DFT results

Mg2Zn3SeS4 (space group #119) by r2SCAN meta-GGA => E_f -1.19 eV/atom
ordered Hf0.875Ti0.125O2 (space group #1) by r2SCAN meta-GGA => CBM shift per unit temperature at 300 K excluding lattice expansion -0.22 meV/K, conduction band edge shift due to zero-point motion in a fixed cell -584 meV, phonon-induced CBM shift at T = 300 K in a fixed cell -642 meV
1T-TiSe2 by r2SCAN + spin-orbit coupling (remark: The undoped crystal's own electrons and holes change the coefficient by 10 μV/K or more up to 10²⁰ per cm³ at 300 K, up to 10²¹ at 600 K and up to 10²¹ at 900 K, and the second set's often at heavier doping and lower temperature too. Those values, of which some even have their sign reversed, hang on the overlap, and on giving electrons and holes the same relaxation time. r2SCAN can close a real gap. HSE06 gives these bands no gap) => intrinsic conductivity per unit relaxation time (σ/τ) at T = 300 K 51 ×10¹⁸ per Ω m s, intrinsic conductivity per unit relaxation time (σ/τ) at T = 600 K 57 ×10¹⁸ per Ω m s, intrinsic conductivity per unit relaxation time (σ/τ) at T = 900 K 65 ×10¹⁸ per Ω m s
AgGaAl4S8 (space group #111), p-type carriers by HSE06 + spin-orbit coupling => Seebeck coefficient (1e+18 cm⁻³ doping, 600 K) 711 μV K⁻¹, Seebeck coefficient (1e+19 cm⁻³ doping, 600 K) 513 μV K⁻¹, Seebeck coefficient (1e+20 cm⁻³ doping, 600 K) 315 μV K⁻¹, Seebeck coefficient (1e+21 cm⁻³ doping, 600 K) 122 μV K⁻¹